CdCsFeH$_{6}$Rb (space group P3m1, No. 156), same cell size and shape as CsRbMgFeH$_{6}$ / LMBJ / calculated band-gap energy: 3.2 eV
C$_{2}$CuF$_{6}$O$_{6}$S$_{2}$ (space group P-1, No. 2), [010] axis strained uniaxially by -1.5% / rev-vdW-DF2 / magnetic moment: 0.1 μB per atom
Ru6Al5Ga3 (space group Pm) / PBEsol / volume per atom: 15 Å³ per atom
Al$_{7}$Mo$_{6}$ (space group R-3m, No. 166), [0001] axis strained uniaxially by +1% / HSE06 / N(E) within ~0.4 eV of E$_{F}$: 0.434 states/eV per atom
Sn3P4 (space group P-43m), +1.6% biaxial strain in the (111) plane / HSE06+BSE / median of the optical transition energies: 3.640 eV
PbU (space group P4/mmm, No. 123) / PET-OMat-S (machine-learned potential) (remark: doubtful: it relaxed to a cell whose proportions differ from the given one's by over 8%) / softest optical mode frequency at q = 0 (negative if unstable): 67.22 1/cm
C$_{3}$H$_{5}$ClN$_{2}$S (space group P2$_{1}$/c, No. 14) / r2SCAN+rVV10 / calculated band-gap energy: 4.3 eV
MoN$_{4}$W$_{3}$ (space group Fmm2, No. 42) / PBEsol / volume per atom: 10 Å³ per atom